- interstitial O atom near the interface of a SiO2 layer on Si(111), 9.0 Å into the Si from interface 2, bonded to 2 Si at charge 0: TASK (remark: one site in one model; shallow levels aren't counted) single stable charge state over the full range of EF in the Si gap 0.00 e
- HCHO* dissociation to HCO* + H* on CH2CHCHCH2/Ru(0001) with 2.0 CH2CHCHCH2 species/nm², 1.02 nm² cell: harmonic transition-state theory on optB88-vdW//rev-vdW-DF2 (remark: the same calculation in rev-vdW-DF2 missed its lab check on clean surfaces' barriers; an adsorbed state may be short-lived) log10 of the backward rate constant in site⁻¹ s⁻¹ at 300 °C and unit coverages 7.5
- Ga-Zn-O in the amorphous phase (Ga:Zn at. ratio 5:1), O atom (bonded to 3 Ga; 3.51 Å from the defect) at interstitial H (charge -1; as a hydroxyl; nearest metals Ga at 2.5 Å, Zn at 2.5 Å, Ga at 2.6 Å, Ga at 2.7 Å and Ga at 2.9 Å): r2SCAN (remark: not checked against measurements; a learned potential made the glass; metals trap two of the electrons; without the cell's charged background, about 0.2 eV higher per unit of positive charge; with the core hole its sign may differ) O 1s binding energy shift without final-state effects, relative to the O average in the defect-free film 0.03 eV, O 1s binding energy shift without final-state effects, relative to the same atom in the absence of the defect -0.17 eV
- C (space group Fd-3m), Li on C's site, charge -1, spin 1, about Cs symmetry: PBEsol on HSE06 geometries summed spin population Σρ(C) 1.80 electrons, summed spin population Σρ(Li) 0.20 electrons
- hydrogen transfer from adsorbed Ta(CH3O)4(NH3) to the N-terminated ε-TaN(10-11) surface to form adsorbed Ta(CH3O)4(NH2): optB88-vdW//rev-vdW-DF2 (remark: this method puts whole depositions too far uphill; a bond is so stretched that an adsorbate may be little more than its pieces) ΔEr (each adsorbed species calculated separately) -0.89 eV
- diamond cubic Si (space group Fd-3m), H_i-Ag_Si pair, in its lowest form at each charge: r2SCAN (remark: the spin is unsure) relaxation volume in charge state 0 13.7 Å^3, biaxial strain coefficient of the formation energy, (001) plane, tensile strain positive, charge state q = 0 -105 meV/%, strain derivative of the defect formation energy for uniaxial stress along [110] (tensile strain positive), charge state 0, minimum over defect orientations -71 meV/%, maximum ∂E_form/∂ε over orientations, uniaxial tension along [110] with lateral relaxation, charge state 0 -28 meV/%
- amorphous InGaZnO_x (In/Ga/Zn molar ratio 2/1/3), Ga atom (bonded to 4 O at 1.81 to 1.86 Å), defect-free, quenched sample 7: r2SCAN (remark: such values missed their lab check; a learned potential made the glass) ⁷¹Ga C_Q 9.6 MHz, asymmetry parameter η of the electric field gradient tensor 0.78
- wurtzite AlN(0001) film sandwiched between two Pt(111) electrodes under short-circuit boundary conditions, 8 cation planes thick, fcc Pt strained to fit the film, abrupt single-domain model, with 1 N added for each outermost cation at its top interface, polarized toward the top interface: PBEsol on r2SCAN+rVV10 geometries (remark: the same calculation in HSE06 missed its lab check; an electrode reconstructed) n-type SBH (polarization away from the interface) 2.93 eV, n-type SBH (polarization into the interface) 1.87 eV, Schottky barrier for holes ΦBp (P away from the contact) 1.26 eV, EF − EV at the interface that the polarisation points towards 2.32 eV
- WS2 (6 layers) in stacking configuration AbA→BcB→CaC→AbA→CaC→AbA, sites lettered from the bottom, anions in capitals: r2SCAN+rVV10 (remark: not checked against measurements) average electrostatic potential at the atoms of layer 2 relative to those of layer 1 (layers numbered from the bottom) -46.4 mV, interlayer electron transfer from layer 1 up to layer 2 1.64 ×10¹² cm⁻², average electrostatic potential at the atoms of layer 3 relative to those of layer 2 (layers numbered from the bottom) -54.8 mV, interlayer electron transfer from layer 2 up to layer 3 1.69 ×10¹² cm⁻², average electrostatic potential at the atoms of layer 4 relative to those of layer 3 (layers numbered from the bottom) -54.8 mV, interlayer electron transfer from layer 3 up to layer 4 1.72 ×10¹² cm⁻²
- clean, dimerized Si0.5Ge0.5(100) with p(2x2) dimer buckling, C atom (bonded to 2 H, O and C) of intact adsorbed EtOH, coverage 0.82 per nm²: r2SCAN ΔSCF on r2SCAN+rVV10 geometries (remark: one random arrangement of the alloy; less sure, as electrons probably drifted into a level that the hole pulls down) C 1s BE (vs. E_vac of the adsorbate-free surface, one-point calibration to experiment) 292.14 eV
- a-HfO2/a-In3GaZn2O8 stack, O vacancy with 2 Al in place of 2 Hf beside it (charge 0; 1.1 Å into the amorphous HfO2 from the interface; nearest its centre are O at 1.0 Å, Al at 1.4 Å and O at 1.4 Å) in a stack: PBEsol on HSE06 geometries (remark: atoms' shifts narrowly missed their lab check; one small model of the interface; includes a wider rearrangement of the stack; atoms move off their sites) initial-state O 1s XPS shift produced by the defect at a single atomic site 1.0 Å from its center -0.74 eV, initial-state O 1s XPS shift produced by the defect at a single atomic site 1.4 Å from its center -0.12 eV, initial-state contribution to the defect-induced O 1s binding-energy shift ΔEB, averaged over 2 atoms at a distance of 2.7 Å from the defect center 0.03 eV, initial-state Zn 2p XPS shift produced by the defect at a single atomic site 2.8 Å from its center -0.61 eV, initial-state O 1s XPS shift produced by the defect at a single atomic site 2.8 Å from its center -0.18 eV, defect-induced initial-state O 1s binding-energy shift for one atom 3.0 Å from the defect center (lower-valued of 2 site types at that distance) -0.38 eV
- monoclinic ZrO2 (space group P21/c), v_O-Ge_Zr pair, charge -1, spin 1/2, on the O site with 3 Zr at a mean 2.09 Å, about C1 symmetry, nucleus: Ge with 2 O at 1.88 to 1.93 Å, part of the defect and with the most spin: DD-PBE0 on HSE06 geometries (remark: the isotropic part lacks core polarization) isotropic component of the germanium-73 hyperfine tensor -247 MHz, ⁷³Ge anisotropic hf coupling A_aniso (A∥ = A_iso + 2A_aniso) -23.1 MHz